Simulation summary

compound & case & functional & result \\
\hline
gaseous Zr(SH)4⁺ & doublet, cation of: tetrakis(sulfanyl)zirconium & ωB97X-D3(BJ) & shortest Zr-S distance (center to ligand) 2.363 Å; longest Zr-S distance (center to ligand) 2.478 Å; smallest S-Zr-S angle 71 degrees; largest S-Zr-S angle 121 degrees \\
gaseous Zr(SH)3⁻ & singlet, rearranged, anion of: tris(sulfanyl)zirconium & ωB97X-D3(BJ) & shortest Zr-S distance 2.233 Å \\
gaseous Zr(SMe)4⁺ & doublet, cation of: tetrakis(methanethiolato)zirconium & ωB97X-D3(BJ) & shortest Zr-S distance (center to ligand) 2.348 Å; longest Zr-S distance (center to ligand) 2.489 Å; smallest S-Zr-S angle 70 degrees; largest S-Zr-S angle 127 degrees \\